Calculated properties

Task: estimate the r2SCAN result for monoclinic CaSi₇N₁₀ (Pc) (remark: signs depend on the cell's orientation).
Answer: electro-optic tensor element r62 -0.40 pm/V, electro-optic tensor element r42 -0.37 pm/V, electro-optic tensor element r21 -0.05 pm/V and electro-optic tensor element r31 -0.01 pm/V

Task: estimate the r2SCAN and r2SCAN+rVV10 result for orthorhombic InAlS₃ (Cmc2₁) (remark: signs depend on the cell's orientation).
Answer: electro-optic tensor element r23 -2.85 pm/V, electro-optic tensor element r13 -0.90 pm/V, electro-optic tensor element r42 -0.69 pm/V, electro-optic tensor element r33 -0.66 pm/V and electro-optic tensor element r51 0.34 pm/V

Q: What does r2SCAN give for rhombohedral YScIn₂O₆ (R3) (remark: signs depend on the cell's orientation)?
A: The electro-optic tensor element r33 is 2.70 pm/V, the electro-optic tensor element r11 is -0.69 pm/V, the electro-optic tensor element r22 is -0.44 pm/V, the electro-optic tensor element r51 is -0.25 pm/V, the electro-optic tensor element r41 is 0.03 pm/V and the electro-optic tensor element r13 is 0.03 pm/V.

Q: What does r2SCAN give for orthorhombic LaP₃O₉ (C222₁) (remark: signs depend on the cell's orientation)?
A: The electro-optic tensor element r63 is 1.23 pm/V, the electro-optic tensor element r41 is 0.68 pm/V and the electro-optic tensor element r52 is 0.38 pm/V.

Q: What does r2SCAN give for Ag4CdGe2S7 (Cc) (remark: signs depend on the cell's orientation)?
A: The electro-optic tensor element r13 is -3.23 pm/V, the electro-optic tensor element r21 is 3.21 pm/V, the electro-optic tensor element r51 is -3.01 pm/V, the electro-optic tensor element r33 is 2.83 pm/V, the electro-optic tensor element r62 is 2.27 pm/V and the electro-optic tensor element r11 is -1.85 pm/V.

Task: estimate the r2SCAN and r2SCAN+rVV10 result for triclinic SnSb₂Se₅ (P1) (remark: signs depend on the cell's orientation).
Answer: electro-optic tensor element r51 2.32 pm/V, electro-optic tensor element r32 1.97 pm/V, electro-optic tensor element r53 -1.87 pm/V, electro-optic tensor element r63 1.69 pm/V, electro-optic tensor element r41 1.44 pm/V and electro-optic tensor element r52 1.39 pm/V

Task: estimate the r2SCAN and r2SCAN+rVV10 result for orthorhombic Ba₂ScInS₅ (Cmc2₁) (remark: signs depend on the cell's orientation).
Answer: electro-optic tensor element r13 1.92 pm/V, electro-optic tensor element r51 1.89 pm/V, electro-optic tensor element r42 -1.57 pm/V, electro-optic tensor element r23 -0.59 pm/V and electro-optic tensor element r33 -0.30 pm/V

Q: What does r2SCAN give for rhombohedral SnNb₂O₆ (R3m) (remark: signs depend on the cell's orientation)?
A: The electro-optic tensor element r51 is -28.6 pm/V, the electro-optic tensor element r33 is -20.2 pm/V, the electro-optic tensor element r22 is 5.70 pm/V and the electro-optic tensor element r13 is -4.97 pm/V.

Q: What does r2SCAN give for triclinic La₃Y₁₃O₂₄ (P1) (remark: signs depend on the cell's orientation)?
A: The electro-optic tensor element r32 is 0.23 pm/V, the electro-optic tensor element r13 is -0.20 pm/V, the electro-optic tensor element r21 is 0.17 pm/V, the electro-optic tensor element r62 is 0.15 pm/V, the electro-optic tensor element r31 is 0.15 pm/V and the electro-optic tensor element r11 is -0.15 pm/V.

Q: What does r2SCAN give for rhombohedral TiTa(PO₄)₃ (R3c) (remark: signs depend on the cell's orientation)?
A: The electro-optic tensor element r33 is -1.20 pm/V, the electro-optic tensor element r22 is 0.79 pm/V, the electro-optic tensor element r13 is 0.67 pm/V and the electro-optic tensor element r51 is 0.42 pm/V.

Q: What does r2SCAN give for monoclinic TeSO₄ (Cc) (remark: signs depend on the cell's orientation)?
A: The electro-optic tensor element r23 is -2.74 pm/V, the electro-optic tensor element r62 is -0.91 pm/V, the electro-optic tensor element r42 is -0.80 pm/V and the electro-optic tensor element r33 is 0.45 pm/V.

Task: estimate the r2SCAN result for KNiIO6 (P312) (remark: signs depend on the cell's orientation).
Answer: electro-optic tensor element r22 -0.81 pm/V and electro-optic tensor element r41 -0.11 pm/V

Q: What does r2SCAN give for rhombohedral CaBi₂PdO₆ (R3) (remark: signs depend on the cell's orientation)?
A: The electro-optic tensor element r51 is -9.77 pm/V, the electro-optic tensor element r11 is -8.39 pm/V, the electro-optic tensor element r13 is -7.22 pm/V, the electro-optic tensor element r41 is -6.79 pm/V, the electro-optic tensor element r33 is -6.20 pm/V and the electro-optic tensor element r22 is -3.54 pm/V.

Q: What does r2SCAN give for triclinic ZnInGaSe₂S₂ (P1) (remark: signs depend on the cell's orientation)?
A: The electro-optic tensor element r41 is -3.51 pm/V, the electro-optic tensor element r52 is -3.49 pm/V, the electro-optic tensor element r63 is -3.14 pm/V, the electro-optic tensor element r43 is -0.50 pm/V, the electro-optic tensor element r11 is -0.44 pm/V and the electro-optic tensor element r53 is -0.42 pm/V.

Task: estimate the r2SCAN and r2SCAN+rVV10 result for monoclinic InAlTe₃ (Cc) (remark: signs depend on the cell's orientation).
Answer: electro-optic tensor element r33 17.0 pm/V, electro-optic tensor element r11 -5.84 pm/V, electro-optic tensor element r62 4.48 pm/V, electro-optic tensor element r21 4.29 pm/V, electro-optic tensor element r23 -3.86 pm/V and electro-optic tensor element r42 -3.80 pm/V

Q: What does r2SCAN give for triclinic ZnInF₄ (P1) (remark: signs depend on the cell's orientation)?
A: The electro-optic tensor element r63 is -0.27 pm/V, the electro-optic tensor element r42 is 0.21 pm/V, the electro-optic tensor element r31 is 0.19 pm/V, the electro-optic tensor element r22 is 0.19 pm/V, the electro-optic tensor element r23 is -0.14 pm/V and the electro-optic tensor element r51 is 0.09 pm/V.